Simulation summary

transition-state theory on r2SCAN+rVV10 predicts that a lone Cu adatom on the In-alloyed Al(111) surface, with In in 25% of top-layer sites (remark: not checked against measurements; the adatom is metastable, as it's lower once it enters or rearranges the surface; the added element's arrangement is assumed; the prefactor is assumed, and may be tenfold off) has a rate per path of exchange with a surface atom (25 °C) of 1.5e+06 s⁻¹, a rate per path of exchange with a surface atom (100 °C) of 3.9e+07 s⁻¹, a rate per path of exchange with a surface atom (250 °C) of 1.8e+09 s⁻¹ and a rate per path of exchange with a surface atom (400 °C) of 1.6e+10 s⁻¹. transition-state theory on PBEsol with r2SCAN+rVV10's prefactor predicts that a single Al atom adsorbed on Cu(110) at a biaxial strain of −3% (remark: not checked against measurements; the adatom is metastable, as it's lower once it enters or rearranges the surface; the prefactor is assumed, and may be tenfold off; only a scale, as the barrier is under 3 kT) has a rate per path of exchange with a surface atom (400 °C) of 5.7e+11 s⁻¹.